Computed values

Task: estimate the PET-MAD-S 1.6 (machine-learned potential) result for Pb_{Ca} in CaYSc₂Se₄ (P2/m, No. 10) (1 in 4).
Answer: energy of substitution 3.8 eV

Q: What does BEEF-vdW give for Ta substituting for Sc in CaScTiPt2 (I-4m2) (1 in 5) (remark: doubtful: it includes the strain energy of another functional's geometry)?
A: The energy of substitution is 1.3 eV.

Task: estimate the r2SCAN+D4 result for Br substituting for C in Al4CO4 (Cmc21) (1 in 6).
Answer: energy of substitution 5.2 eV

Task: estimate the r2SCAN+rVV10 result for Si_{P} in CsNaCuP (P2₁/m, No. 11) (1 in 8).
Answer: energy of substitution 2.2 eV

Task: estimate the N12 result for Cd substituting for Zn in Zn2Sn2As3Sb (C2) (1 in 8) (remark: doubtful: it includes the strain energy of another functional's geometry).
Answer: energy of substitution 0.3 eV

Q: What does r²SCAN give for F_{O} (site 1 of 4) in CdSn₃O₄ (P2₁/m, No. 11) (1 in 16) (remark: doubtful: it includes the strain energy of another functional's geometry)?
A: The energy of substitution is -1.2 eV.

Q: What does PBEsol give for Ti_{Hf} in HfZrV₄ (F4̄3m, No. 216) (1 in 4)?
A: The energy of substitution is 0.2 eV.

Q: What does HSE06 give for W_{Ge} in thortveitite-type Sc₂Ge₂O₇ (1 in 6) (remark: doubtful: two programs disagree under PBEsol)?
A: The energy of substitution is 1.3 eV.